DFT results

| Formula | Space group | Theory | Hole conductivity effective mass (directional harmonic mean) [m0] | Enthalpy of mixing ΔH_mix from the Cm end members HfTiSnS6 and ZrTiSnS6 [meV atom⁻¹] |
|---|---|---|---|---|
| triclinic Sn2Ti2ZrHfS12 | P1 | rev-vdW-DF2 | 0.900 | 0.124 |